Within r2SCAN+rVV10, a threefold-coordinated As with a dangling bond, bonded to one As, one Ga and one In, near the interface of Al2O3 on the As-terminated In0.5Ga0.5As(001) surface (1.4 Å into the In0.5Ga0.5As from interface 2, the lower As-terminated (001) face of In0.5Ga0.5As against Al2O3, total charge 0, reaction: As• + H2 → As-H + H) (remark: one path at one site in one model; the released atom ends up bonded, not free; the end was held apart, and is no minimum; not checked against measurements) is found to have an energy of the reaction-path end point relative to the neutral dangling bond and H2 at infinite separation of 0.40 eV.
the aqueous-phase scission of the Si-O linkage by H3PO4 with H3O⁺ in the Si(CH3)(OH)2-OSiH3 cluster representing a low-κ organosilicate dielectric (1 M pre-complexed etchant, +3 explicit H2O, associative route) was studied in ωB97M-V/SMD//B3LYP-D4 (remark: this method missed its lab check), where its electronic energy of the reactant complex relative to the isolated reactants equals -44.9 kJ/mol, its E_el(TS1) − E_el(separated reactants) for Si–O bond formation with H transfer equals 0.9 kJ/mol, its E_el(adduct intermediate) − E_el(separated reactants) equals -2.5 kJ/mol, its relative electronic energy of transition state 2 (Si-O scission and H transfer, separated reactants as zero) equals 11.6 kJ/mol and its ΔE_elec of the product complex vs. separated reactants equals -35.6 kJ/mol.
gaseous Ga2Cl4H2 in the saturated vapor over solid Ga2Cl4H2 (crystal of discrete molecules packed in C2/c, 2 f.u. in the primitive cell) was studied in r2SCAN+rVV10//rev-vdW-DF2 (remark: the same calculation in rev-vdW-DF2 missed its lab check on differences between like compounds; melting and decomposition are ignored; a very soft mode may overstate the entropy and pressure), where its mole fraction in the saturated vapor at a total pressure of 1 Torr equals 1.
the gas-phase abstraction Al(CH3)2Cl + H → Al(CH3)2 + HCl was studied in r2SCAN-D4//ωB97X-D3(BJ) (remark: the same calculation in ωB97M-V missed its lab check on activation energies; the saddle lies below the separated products), where its enthalpic barrier at 298 K from infinitely separated reactants along the doublet reaction path equals 53.0 kJ/mol.
tetragonal (P4mm) BaTiO3(001) sandwiched between short-circuited Pt(001) electrodes (17 cation planes thick, ending in BaO, fcc Pt strained to fit the film, abrupt single-domain model, at the interface that the polarization points toward) was studied in r2SCAN+rVV10 (remark: not checked against measurements), where its areal density of Ba(film)–Pt(electrode) contacts equals 31.8 per nm², its d_min(Ba_film–Pt_electrode) equals 3.16 Å and its ⟨d⟩ of Ba(film)–Pt(electrode) contacts equals 3.99 Å.
Within RPBE//rev-vdW-DF2, Si2H6(a) → SiH3SiH2(a) + H(a) on Si-terminated t-MoSi2(112) predosed to a coverage of 12.1 O atoms/nm² (lateral cell area: 1.24 nm²) (remark: not checked against measurements; the surface itself rearranges; the layer has a lower arrangement that the search missed; may include a further rebuilding of the surface) is found to have an energy of reaction with all species adsorbed separately of -0.04 eV.
Within r2SCAN+rVV10//rev-vdW-DF2, the reaction TaF* → Ta* + F* on N-terminated ε-TaN(10-11) (remark: this method puts whole depositions too far uphill) is found to have an energy of reaction with all species adsorbed separately of 0.71 eV.
Within PBEsol on rescaled r2SCAN geometries, S in an interstitial position (S_i) in TiSi2 [Fddd, no. 70] (S pushes one Si aside and takes its lattice position, S2 atmosphere at 1 bar, barring compound formation) (remark: not checked against measurements) is found to have a common logarithm of the equilibrium S-to-host atom ratio in solid solution at 100 °C of -25.3, a common logarithm of the equilibrium S-to-host atom ratio in solid solution at 400 °C of -16.2 and a common logarithm of the equilibrium S-to-host atom ratio in solid solution at 800 °C of -11.9.
Within r²SCAN, an In atom (with a share of the trapped electrons; neighbours O at 2.10, 2.16, 2.27 and 2.47 Å; nearest metal Zn at 2.61 Å; 3.24 Å from the defect) at interstitial H (charge -1; as a hydroxyl; nearest metals In at 2.7 Å, In at 2.8 Å, In at 2.9 Å, In at 3.0 Å and Zn at 3.1 Å) in amorphous In-Ga-Zn oxide (In:Ga:Zn = 3:1:1) (remark: not checked against measurements; a learned potential made the glass; metals trap two of the electrons, and in HSE06 such forms are almost never as stable as charge +1; includes a lasting rearrangement of the glass; without the cell's charged background, about 0.2 eV higher per unit of positive charge; with the core hole its sign may differ) is found to have an initial-state contribution to the In 1s binding energy shift from the average over In atoms in the defect-free film of 0.15 eV and an initial-state In 1s core-level shift (CLS) from the same atom's binding energy in the pristine structure of -0.14 eV.
Within ωB97M-V//ωB97X-D3(BJ), gaseous RhF(CO)3 (name: tricarbonylfluororhodium) (remark: not checked against measurements) is found to have a vertical ionization potential of 9.20 eV, an IE_ad of 8.91 eV, a vertical first electron affinity of 0.84 eV, an adiabatic electron affinity EA_ad of 1.18 eV and an anion vertical detachment energy of 1.95 eV.
Within DD-RSH-CAM, Li on Cd's site in zinc-blende CdS [F-43m] (remark: this method missed its lab check) is found to have a (+/-) transition level above the valence band of 0.77 eV and a (+/-) transition level below the conduction band of 1.91 eV.
CHNH_ads → CNH_ads + H_ads on aluminum-terminated RuAl(100) was studied in r2SCAN+rVV10//rev-vdW-DF2 (remark: the same calculation in rev-vdW-DF2 missed its lab check), where its intrinsic activation energy of the surface step, from the adsorbed reactant equals 1.05 eV.
Within HSE06 on r2SCAN geometries, a Zn atom (bonded to 4 O; 3.97 Å from the defect) at an O vacancy (charge 0; the missing O was bonded to 2 Ga and 1 Zn; nearest metals Ga at 1.5 Å, Ga at 1.6 Å, Zn at 2.0 Å, Zn at 2.7 Å and Zn at 3.6 Å) in amorphous oxide of Ga and Zn in the atomic ratio 1:2 (remark: such values missed their lab check; a learned potential made the glass) is found to have a zinc-67 quadrupolar coupling C_Q of 23.9 MHz.
Within RPBE//rev-vdW-DF2, SiI2_ads → SiI_ads + I_ads on silicon-terminated NiSi2(111) (remark: no saddle, as the path falls straight to the products; a reactant or product has no intact minimum) is found to have an E_max of the proposed path vs. gas-phase reactant of -1.35 eV.
The reaction Al-O + NH3 → Al-NH2 + H-O of one molecule with one Al-O bond in amorphous Zr2Al2O7 network (for cleavage of one typical Al–O bond of length 1.96 Å, Al center bound to 5 O, departing O bound to 1 Al and 2 Zr, angles at O of 102° and 139° to the bond) was studied in PBE0-D3(BJ) on r2SCAN+rVV10 geometries (remark: barely checked against measurements; a learned potential made the glass; other bonds change too; probably about 0.2 eV too low, to judge by coupled cluster on molecules; the search is unsure in glasses with a metal; the attacked bond doesn't fully break), where its barrier height ΔE‡ relative to the infinitely separated molecule and glass equals 2.15 eV and its E_a (from the molecule's lowest state next to the bond) equals 1.18 eV.
Within r²SCAN, a Ga atom (neighbours O at 1.84, 1.86 and 1.89 Å; nearest metal Ga at 2.96 Å; 1.66 Å from the defect) with the most spin in its sphere at an O vacancy (charge +1; the missing O was bonded to 3 Ga; nearest metals Ga at 1.7 Å, Ga at 1.9 Å, Ga at 2.1 Å, Ga at 2.8 Å and Zn at 3.1 Å) in amorphous Ga-Zn oxide (Ga:Zn = 5:1) (remark: not checked against measurements; a learned potential made the glass; this method's Ga and In couplings were 30 to 70% too small in two measured radicals; the isotropic part lacks core polarization; this form is never the stable one in HSE06) is found to have a Ga-69 isotropic HFCC of 1843 MHz, a ⁶⁹Ga hyperfine tensor eigenvalue closest to zero of 1775 MHz, a principal value of A(⁶⁹Ga) with the second-largest magnitude of 1776 MHz and a largest-magnitude principal component of the gallium-69 hyperfine interaction of 1977 MHz.
Within DD-r2SCAN, a vacancy–F defect pair (VGe–FO) in α-quartz GeO2 (most favourable atomic arrangement for each defect charge) (remark: not checked against measurements) is found to have a lowest diagonal component of the elastic dipole tensor in its principal axes, for charge state -1 and a Fermi level at the valence band edge (positive if it swells the crystal) of -12.0 eV, a middle eigenvalue of the elastic dipole tensor, charge state -1, E_F at the valence band maximum (positive for lattice expansion) of -1.5 eV and an elastic dipole tensor, max. principal value (q = -1, E_F at VBM, > 0 for expansion) of 4.5 eV.
The etch step (*N)SiF3 + F2(g) → *NF + SiF4(g) (F2 breaking the last Si-N back bond; once the site has reacted with 2 HF) on Si3N4 (amorphous, surface F: 4.3 nm⁻², surface NH: 4.3 nm⁻²) (at the silicon atom originally bound to fluorine at 1.57, 1.58 and 1.58 Å and to nitrogen at 1.67 Å, with the 1.67 Å bond being cleaved, 1.16 nm² slab model) was studied in r2SCAN+rVV10 (remark: not checked against measurements; its edge-sharing tetrahedra may be unusually reactive; one patch of a glass that a learned potential made; one site of one small amorphous model; the surface is metastable, as it has a lower form), where its overall reaction energy (isolated reactants to isolated products) equals -2.90 eV.
Si0.5Ge0.5(100)-(2×1), with one H on each dimer atom, after adsorbing 0.8 HCl per nm² (1.23 nm² cell) was studied in HSE06//r2SCAN+rVV10 (remark: a rebuilt layer, which a real surface needn't reach; one random arrangement of the alloy; r2SCAN+rVV10 missed its lab check on level shifts), where its ΔV_vac relative to the unmodified surface, referenced to the bulk-like potential in the slab interior equals 0.20 eV.
one Cu adatom on Cu(111) with substitutional Zn at x = 0.25 in the first atomic layer was studied in GGA-PBEsol (remark: not checked against measurements; the added element's arrangement is assumed), where its lowest hopping diffusion barrier equals 0.211 eV.
Within RPBE//rev-vdW-DF2, CH3C(O)CHC(CH2)O(ads) on Pt(111) (remark: the same calculation in rev-vdW-DF2 missed its lab check) is found to have a formation energy (gas-phase references: CH4, H2O, H2) of 7.44 eV.
Within r2SCAN-D4/SMD//B3LYP-D4, H3O⁺-mediated Si–O bond hydrolysis in SiF3–OSi(OH)2F (SiO2 cluster model) in aqueous solution (3 additional explicit waters, etchant concentration 1 mol/L, associative mechanism, alternative to the lowest-energy path located) (remark: this method missed its lab check; probably too high, as the hydronium must stay beside the bond) is found to have a Gibbs energy of activation at 25 °C taken as the largest increase from the reactants or any preceding minimum of 67.9 kJ/mol.
Within r²SCAN, interstitial Cu in amorphous Ta2O5 (q = +2, average of the lowest-energy sites of the cells) (remark: this method missed its lab check; a learned potential made the glass) is found to have a nearest-neighbor distance of Cu of 1.88 Å.
Within HSE06, Fe on Zn's site in wurtzite ZnO [P63mc] (in its lowest form at each charge) (remark: not checked against measurements) is found to have a V_rel (q = 0) of 1.4 Å³, a slope of the defect formation energy versus biaxial strain in the (001) plane (tensile positive) for charge state 0 of -19 meV/%, a strain derivative of the defect formation energy for uniaxial stress along [100] (tensile strain positive), charge state 0, minimum over defect orientations of -9 meV/% and a strain sensitivity of the defect formation energy under [100] uniaxial tensile stress, signed maximum over orientations (q = 0) of 2 meV/%.